Calculated properties

(100)-oriented monoclinic GeSc5Te5 surface (space group C2/m), slab thickness = 12.1 Å
functional: SG4
remark: doubtful: it includes the strain energy of another functional's geometry
surface energy: 1.0 J/m2

(110)-oriented tetragonal Cu3RuY4 surface (space group P4/mmm), slab thickness = 7.2 Å
functional: r²SCAN+SOC
remark: doubtful: it includes the strain energy of another functional's geometry
surface energy: 1.3 J/m2

(10-10)-oriented hexagonal ScTi2Zn6 surface (space group P6/mmm), slab thickness = 19.1 Å
functional: OFR2
remark: doubtful: it includes the strain energy of another functional's geometry
surface energy: 1.7 J/m2

orthorhombic Fe3B (triiron boride) (space group Pnma), (010) slab, slab thickness = 9.8 Å
functional: HSE12s
remark: doubtful: it includes the strain energy of another functional's geometry
surface energy: 2.0 J/m2